Simulation summary

formula & system & theory & remark & result \\
\hline
amorphous SiO$_2$ slab with 2.1 –OSiMe3/nm² and 2.1 OH/nm² on its surface & B atom (in BCl2; bonded to 2 Cl, and to C of the surface) of reacted BCl3 (split into CH3BCl2 (with CH3 from the slab, with no bond to the surface) and Cl (on Si)), areal coverage of 0.69 per square nanometer & r2SCAN+rVV10 & one small patch, and a learned potential made the glass; the surface is metastable, as it has a lower form; other products may be lower & bond length B-Cl 1.76 Å; bond length B-C (to the surface) 1.55 Å; height above the adsorbate-free surface's top heavy atom -0.3 Å \\
amorphous InGaZnO$_4$ with 6.9 OH groups/nm² & B atom (in BCl; bonded to Cl, and to 2 O of the surface) of the adsorbed product of the step O-H* + O-BCl2* → (O)2BCl* + HCl (earlier: BCl3 binds at O-H and loses Cl as HCl), areal coverage of 0.86 per square nanometer & r2SCAN+rVV10 & one small patch, and a learned potential made the glass; the surface is metastable, as it has a lower form; the product may have lower forms & bond length B-Cl 1.83 Å; shortest bond length B-O (to the surface) 1.35 Å; longest bond length B-O (to the surface) 1.36 Å; height above the adsorbate-free surface's top heavy atom 0.2 Å \\